Calculated properties

When Cd on Zr's site in rock-salt ZrN (Fm-3m) is calculated with PBEsol (remark: not checked against measurements), the diagonal component of the isotropic elastic dipole tensor, P_11 = P_22 = P_33 (positive for lattice expansion) is 4.2 eV. We ran B3LYP-D4/C-PCM on the first transition state in the aqueous cleavage of the W-O bond of WO2(OH)-OWO2OH (a cluster model of WO3) by HF2⁻ (1 further explicit water, etchant at 1 mol/L, a path on which the metal first binds the new group; at this point: W-F forms and H transfer) (remark: the vibrations don't confirm a saddle) and found that its internuclear distance of the scissile W–O bond to the leaving group is 1.966 Å, its length of the forming W–F bond is 2.728 Å and its attack angle relative to the bond to the leaving group is 83 degrees. We ran r²SCAN on HSE06 geometries on the oxygen–silicon complex (O_{i}–Si_{Al}) in sapphire (Al2O3) (charge 0, spin 1/2, about C1 symmetry, nucleus: Si with 6 O at 1.70 to 1.95 Å, part of the defect, 3.72 Å from the atom with the most spin) (remark: this charge is never the stable one) and found that its Voronoi atomic spin population ρ is 0.005 electrons. We ran LAK on r²SCAN geometries on an O atom (neighbours Zn at 1.94 Å (which has 4 O), In at 2.05 Å (3 O), In at 2.14 Å (5 O); 4.84 Å from the defect) at an O vacancy holding one H (charge 0; as H on metal; the missing O was bonded to 2 In and 2 Zn; nearest metals Zn at 1.8 Å, Zn at 2.1 Å, In at 2.5 Å, In at 2.8 Å and In at 3.1 Å) in a-In-Zn-O (cation ratio In:Zn = 2:1) (remark: not checked against measurements; a learned potential made the glass; it may ionize in a larger cell; this form is never the stable one in HSE06) and found that its oxygen-17 isotropic hyperfine coupling (HFC) is -62.8 MHz, its ¹⁷O hyperfine principal value (smallest in magnitude) is -51.1 MHz, its intermediate-magnitude principal component of the oxygen-17 hyperfine interaction is -51.9 MHz and its ¹⁷O hyperfine tensor eigenvalue of greatest magnitude is -85.4 MHz.